DFT-HSE06 gives B on C's site next to Cl on C's site in 4H-SiC in P63mc (4H polytype, charge +1, spin 1/2, on the hexagonal site of C and the quasi-cubic site of C, about Cs symmetry, nucleus: Cl with 4 Si at 2.24 to 2.49 Å, part of the defect, 2.49 Å from the atom with the most spin) (remark: the isotropic part lacks core polarization; in a test radical the isotropic part was over 25% off the all-electron value) a principal ³⁵Cl hyperfine value (smallest in size) of 49.1 MHz, a principal ³⁵Cl hyperfine value (middle in size) of 49.4 MHz and a principal ³⁵Cl hyperfine value (largest in size) of 53.5 MHz.